Task: estimate the r2SCAN+rVV10 with HSE06 band edges result for the ZnTe(110)/AlSb(110) heterointerface.
Answer: valence-band edge of ZnTe above that of AlSb -0.38 eV

Q: What does r2SCAN+rVV10 give for P-3m1 Pr2O2Se(0001) on I4/mmm Ba2HfS4(001)?
A: The work of separation is 0.70 J/m^2, the minimum atom–atom distance between film and substrate is 2.57 Å and the interfacial dipole energy is 0.23 eV.

Task: estimate the r2SCAN+rVV10 with HSE06 band edges result for Amm2 BaTiO3(100) on P42/nmc Zn3P2(001).
Answer: valence-band edge of BaTiO₃ above that of Zn₃P₂ -3.00 eV and conduction-band edge of BaTiO₃ above that of Zn₃P₂ -0.66 eV

Q: What does r2SCAN+rVV10 give for Pd(111) on Y2Si2O7(110) (thortveitite structure)?
A: The equilibrium interfacial distance d0 is 2.12 Å.